Calculated properties

With r²SCAN, we obtain for the (21-31) Y2Co3Ru surface [#166] a surface formation energy of 1.7 J m⁻².

With r²SCAN, we obtain for the (1 1 1) Mn3Co4Ge surface [#123] a surface formation energy of 2.2 J m⁻².

Calculations on the (021) surface of Cs2SrHgBi2 [Pmc21] with r²SCAN (remark: perhaps lowered by a distortion) yield a surface formation energy of 0.3 J m⁻².

With GGA-PBEsol, we obtain for the (10-10) surface of Mn2GeC [P63/mmc] a surface formation energy of 1.8 J m⁻².

Calculations on the (210) surface of MgHg3Te4 [P-43m] with r2SCAN+rVV10 yield a surface formation energy of 0.3 J m⁻².

Calculations on the (10-12) surface of V9TlSn2 [P-3c1] with r²SCAN yield a surface formation energy of 2.0 J m⁻².

With r²SCAN, we obtain for the (10-12) surface of Co2NiGa3 [P-3m1] a surface formation energy of 1.5 J m⁻².

Calculations on the (101) surface of CeFe2BeB5 [Imm2] with r²SCAN yield a surface formation energy of 2.2 J m⁻².

With r²SCAN, we obtain for the (1 0 0) Cs2Mg2Be3F12 surface [#198] (alternative slab cut) a surface formation energy of 0.7 J m⁻².

Calculations on the (1 3 0) Ca2BiO4 surface [#55] with r²SCAN yield a surface formation energy of 0.6 J m⁻².

With r2SCAN+U, we obtain for the (11-20) surface of La2CuAlO6 [R-3] a surface formation energy of 1.3 J m⁻².

Calculations on the (110) surface of Ni4B3 [C2/c] (no spin) with r²SCAN yield a surface formation energy of 2.2 J m⁻².

Calculations on the (01-15) HfTi4Mn2 surface [#166] with r²SCAN yield a surface formation energy of 1.8 J m⁻².

Calculations on the (2 1 3) Na2HgZnBr4 surface [#121] with r²SCAN (remark: perhaps lowered by a distortion) yield a surface formation energy of 0.1 J m⁻².

With r²SCAN, we obtain for the (3 0 1) Ca4IrAlSi2 surface [#140] (remark: perhaps lowered by a distortion) a surface formation energy of 0.9 J m⁻².

Calculations on the (10-12) cinnabar-type HgSe surface [#154] with r2SCAN+rVV10 yield a surface formation energy of 0.4 J m⁻².